Calculated properties

compound, space group, measured, method, result
GaAlSb2, P-4m2, "Al0.5Ga0.5Sb (alloy, F-43m): Knoop hardness 335 kgf/mm² (polycrystal)", PBE, elastic constant C33 75.42 GPa; elastic constant C44 36.31 GPa; Poisson's ratio (Hill average) 0.245; Vickers hardness (empirical estimate) 4.396 GPa; longitudinal speed of sound in a polycrystal 4.291 km/s; transverse speed of sound in a polycrystal 2.492 km/s
KBa4Sb3O, I4/mcm, -, PBE, elastic constant C33 47.22 GPa; elastic constant C44 17.82 GPa; Poisson's ratio (Hill average) 0.230; longitudinal speed of sound in a polycrystal 3.123 km/s; transverse speed of sound in a polycrystal 1.849 km/s; elastic Debye temperature 182.8 K
Mg2PBr, R3m, -, PBE+D3, elastic constant C33 35.05 GPa; elastic constant C44 6.19 GPa
WPI, P-6m2, -, LDA, elastic constant C33 184.0 GPa; elastic constant C44 41.90 GPa
CdHgSSe, P3m1, -, PBE+D3, elastic constant C33 86.69 GPa; elastic constant C44 9.94 GPa; Poisson's ratio (Hill average) 0.409; longitudinal speed of sound in a polycrystal 3.473 km/s; transverse speed of sound in a polycrystal 1.365 km/s; elastic Debye temperature 154.1 K
WPb2, P6_222, -, PBE, elastic constant C33 180.8 GPa; elastic constant C44 31.83 GPa; Poisson's ratio (Hill average) 0.352; longitudinal speed of sound in a polycrystal 3.020 km/s; transverse speed of sound in a polycrystal 1.444 km/s; elastic Debye temperature 170.5 K
hexagonal ZnTe, P6_3mc, "ZnTe (F-43m): Poisson's ratio 0.3, longitudinal speed of sound 3.8 km/s (298 K), Debye temperature 223 K", PBEsol, elastic constant C33 101.3 GPa; elastic constant C44 19.68 GPa; Poisson's ratio (Hill average) 0.296; longitudinal speed of sound in a polycrystal 3.786 km/s; transverse speed of sound in a polycrystal 2.039 km/s; elastic Debye temperature 223.7 K
Al2AsSb, P-4m2, -, r2SCAN, elastic constant C33 99.12 GPa; elastic constant C44 47.95 GPa; Poisson's ratio (Hill average) 0.254; Vickers hardness (empirical estimate) 5.719 GPa; longitudinal speed of sound in a polycrystal 5.360 km/s; transverse speed of sound in a polycrystal 3.079 km/s
3R-CuAlO2, -, -, PBE, elastic constant C33 515.5 GPa; elastic constant C44 41.39 GPa; Poisson's ratio (Hill average) 0.288; longitudinal speed of sound in a polycrystal 7.405 km/s; transverse speed of sound in a polycrystal 4.043 km/s; elastic Debye temperature 616.9 K
Zn3Se2Te, P-3m1, -, PBEsol, elastic constant C33 125.7 GPa; elastic constant C44 37.82 GPa
Ni7Si4, P-6m2, -, PBEsol, elastic constant C33 340.8 GPa; elastic constant C44 53.48 GPa; Poisson's ratio (Hill average) 0.346; longitudinal speed of sound in a polycrystal 6.527 km/s; transverse speed of sound in a polycrystal 3.165 km/s; elastic Debye temperature 474.0 K
CdZnTe2, P-4m2, -, PBEsol, elastic constant C33 63.06 GPa; elastic constant C44 25.10 GPa; Poisson's ratio (Hill average) 0.323; longitudinal speed of sound in a polycrystal 3.481 km/s; transverse speed of sound in a polycrystal 1.779 km/s; elastic Debye temperature 189.5 K